Calculated properties

Li2CaTeI2 (R3m) / r²SCAN+rVV10 with independent particles and HSE06's gap / independent-particle electronic dielectric constant 4.08 / Abbe number Vd 18.7 / spread in the absorption edge across light polarizations 0.03 eV / abs. coeff. (589 nm) 0.00 per μm
double perovskite NbAlSr2O6 / r²SCAN with independent particles and HSE06's gap / independent-particle electronic dielectric constant 4.16 / Abbe number Vd 30.2 / spread in the absorption edge across light polarizations 0.00 eV / abs. coeff. (589 nm) 0.00 per μm
SnInBr3 (Cmcm, No. 63) / r²SCAN+rVV10 with independent particles and HSE06's gap / independent-particle electronic dielectric constant 6.06 / spread in the absorption edge across light polarizations 0.36 eV / maximum theoretical power conversion efficiency (PCE) of a solar absorber layer 500 nm thick 10.7 % / abs. coeff. (589 nm) 0.00 per μm
KGeSiH (P63mc, No. 186) / r²SCAN with independent particles and r²SCAN's gap / independent-particle electronic dielectric constant 8.12 / spread in the absorption edge across light polarizations 0.46 eV
SnInO3F (Amm2, No. 38) / r²SCAN+rVV10 with independent particles and HSE06's gap / independent-particle electronic dielectric constant 3.45 / Abbe number Vd 23.9 / spread in the absorption edge across light polarizations 0.74 eV / maximum theoretical power conversion efficiency (PCE) of a solar absorber layer 500 nm thick 3.7 % / abs. coeff. (589 nm) 0.00 per μm
calcite-type AlBO3 / an independent-particle absorption spectrum (r²SCAN, shifted to HSE06's gap) / independent-particle electronic dielectric constant 2.92 / independent-particle birefringence Δn in the long-wavelength limit 0.067 / static refractive index in the independent-particle approximation 1.71 / Δn at 589 nm (for hν < direct Eg) 0.069 / sub-direct-gap refractive index n(589 nm) 1.72 / spread in the absorption edge across light polarizations 0.11 eV
Si2As6O7 (R-3) / r²SCAN with independent particles and HSE06's gap / independent-particle electronic dielectric constant 3.97 / Abbe number Vd 12.1 / spread in the absorption edge across light polarizations 0.13 eV / abs. coeff. (589 nm) 0.00 per μm
Hg3Sb2O2F8 (P-1, No. 2) / r²SCAN+rVV10 with independent particles and HSE06's gap / independent-particle electronic dielectric constant 4.74 / spread in the absorption edge across light polarizations 1.63 eV / maximum theoretical power conversion efficiency (PCE) of a solar absorber layer 500 nm thick 25.8 % / abs. coeff. (589 nm) 21.10 per μm
SrGaSiH (P3m1) / r²SCAN+rVV10 with independent particles and r²SCAN+rVV10's gap / independent-particle electronic dielectric constant 12.90 / spread in the absorption edge across light polarizations 0.02 eV
BeInGaF4 (Pnma) / r²SCAN with independent particles and HSE06's gap / independent-particle electronic dielectric constant 3.69 / Abbe number Vd 9.5 / spread in the absorption edge across light polarizations 0.12 eV / maximum theoretical power conversion efficiency (PCE) of a solar absorber layer 500 nm thick 3.4 % / abs. coeff. (589 nm) 0.00 per μm
SnHg2F4 (I4/m, No. 87) / r²SCAN+rVV10 with independent particles and HSE06's gap / independent-particle electronic dielectric constant 4.39 / spread in the absorption edge across light polarizations 0.00 eV / maximum theoretical power conversion efficiency (PCE) of a solar absorber layer 500 nm thick 19.1 % / abs. coeff. (589 nm) 0.00 per μm
B2S3 (P63/m, No. 176) / r²SCAN+rVV10 with independent particles and HSE06's gap / independent-particle electronic dielectric constant 4.81 / Abbe number Vd 9.1 / spread in the absorption edge across light polarizations 0.22 eV / maximum theoretical power conversion efficiency (PCE) of a solar absorber layer 500 nm thick 4.2 % / abs. coeff. (589 nm) 0.00 per μm
HfInCl4F (C2/m, No. 12) / r²SCAN+rVV10 with independent particles and G0W0's gap / independent-particle electronic dielectric constant 3.49
gamma-Ge3N4 (Fd-3m, No. 227) / r²SCAN with independent particles and HSE06's gap / independent-particle electronic dielectric constant 5.78 / Abbe number Vd 30.7 / spread in the absorption edge across light polarizations 0.00 eV / abs. coeff. (589 nm) 0.00 per μm
InSn2F5 (P-1) / r²SCAN with independent particles and HSE06's gap / independent-particle electronic dielectric constant 3.57 / Abbe number Vd 12.6 / spread in the absorption edge across light polarizations 0.26 eV / abs. coeff. (589 nm) 0.00 per μm
CuI7 (P1, No. 1), gap: HSE06, wavelength: 589, thickness: 500 / r²SCAN+rVV10 with independent particles and HSE06's gap / independent-particle electronic dielectric constant 10.03
K2TeO3 (P-3) / an independent-particle absorption spectrum (r²SCAN, shifted to HSE06's gap) / independent-particle electronic dielectric constant 2.95 / Abbe number Vd 29.8 / spread in the absorption edge across light polarizations 0.25 eV / abs. coeff. (240 nm) 11.09 per μm / calculated offset of the absorption edge above Eg 0.22 eV
Al2SrTe4 (I422, No. 97) / r²SCAN+rVV10 with independent particles and HSE06's gap / independent-particle electronic dielectric constant 6.77 / spread in the absorption edge across light polarizations 0.01 eV / maximum theoretical power conversion efficiency (PCE) of a solar absorber layer 500 nm thick 3.2 % / abs. coeff. (589 nm) 0.00 per μm
CsTaN2 (I-42d) / r²SCAN+rVV10 with independent particles and HSE06's gap / independent-particle electronic dielectric constant 5.40 / Abbe number Vd 10.7 / spread in the absorption edge across light polarizations 0.13 eV / abs. coeff. (589 nm) 0.00 per μm
AuNa2As (Cmcm, No. 63) / r²SCAN+rVV10 with independent particles and r²SCAN+rVV10's gap / independent-particle electronic dielectric constant 14.55 / spread in the absorption edge across light polarizations 0.59 eV
Tl2SiF6 (Fm-3m), gap: HSE06, wavelength: 589, thickness: 500 / r²SCAN with independent particles and HSE06's gap / independent-particle electronic dielectric constant 2.69
Sn2Cs2S5 (P-43m, No. 215) / r²SCAN+rVV10 with independent particles and HSE06's gap / independent-particle electronic dielectric constant 3.81 / Abbe number Vd 13.3 / spread in the absorption edge across light polarizations 0.00 eV / maximum theoretical power conversion efficiency (PCE) of a solar absorber layer 500 nm thick 1.9 % / abs. coeff. (589 nm) 0.00 per μm
SbSI (C2/m, No. 12), gap: own, wavelength: 589, thickness: 500 / r²SCAN+D4 with independent particles and r²SCAN+D4's gap / independent-particle electronic dielectric constant 9.85; vs measured: SbSI (phase not stated): electronic permittivity 10 (along c, 295 K)
Ca3AsP (R-3, No. 148) / r²SCAN+rVV10 with independent particles and r²SCAN+rVV10's gap / independent-particle electronic dielectric constant 7.17 / spread in the absorption edge across light polarizations 0.36 eV
K2SiP2 (Ibam, No. 72) / r²SCAN+rVV10 with independent particles and HSE06's gap / independent-particle electronic dielectric constant 5.44 / spread in the absorption edge across light polarizations 0.33 eV / maximum theoretical power conversion efficiency (PCE) of a solar absorber layer 500 nm thick 7.7 % / abs. coeff. (589 nm) 0.00 per μm
GeSiP2 (P3m1) / r²SCAN+rVV10 with independent particles and HSE06's gap / independent-particle electronic dielectric constant 9.52 / spread in the absorption edge across light polarizations 0.05 eV / maximum theoretical power conversion efficiency (PCE) of a solar absorber layer 500 nm thick 2.9 % / abs. coeff. (589 nm) 0.00 per μm
AlCuRb2Sb2 (Pmmn, No. 59) / r²SCAN+rVV10 with independent particles and HSE06's gap / independent-particle electronic dielectric constant 9.91 / spread in the absorption edge across light polarizations 1.23 eV / maximum theoretical power conversion efficiency (PCE) of a solar absorber layer 500 nm thick 17.9 % / abs. coeff. (589 nm) 35.62 per μm
SbSCl (Pm, No. 6) / an independent-particle absorption spectrum (r²SCAN+D4, shifted to HSE06's gap) / independent-particle electronic dielectric constant 5.35 / independent-particle birefringence Δn in the long-wavelength limit 0.271 / static refractive index in the independent-particle approximation 2.31 / Abbe number Vd 10.5 / calculated offset of the absorption edge above Eg 0.21 eV
ordered GeTe0.5Se0.5 (R3m, No. 160) / r²SCAN with independent particles and G0W0's gap / independent-particle electronic dielectric constant 18.65 / spread in the absorption edge across light polarizations 0.00 eV / maximum theoretical power conversion efficiency (PCE) of a solar absorber layer 500 nm thick 11.2 %
beta-P4S5 / r²SCAN+rVV10 with independent particles and HSE06's gap / independent-particle electronic dielectric constant 6.18 / Abbe number Vd 12.0 / spread in the absorption edge across light polarizations 0.04 eV / maximum theoretical power conversion efficiency (PCE) of a solar absorber layer 500 nm thick 2.8 % / abs. coeff. (589 nm) 0.00 per μm
BeCa2N2 (I4/mmm, No. 139) / an independent-particle absorption spectrum (r²SCAN, shifted to HSE06's gap) / independent-particle electronic dielectric constant 4.90 / spread in the absorption edge across light polarizations 0.41 eV / calculated offset of the absorption edge above Eg 0.97 eV
CdInAsS (R3m) / r²SCAN+rVV10 with independent particles and r²SCAN+rVV10's gap / independent-particle electronic dielectric constant 8.81 / spread in the absorption edge across light polarizations 0.46 eV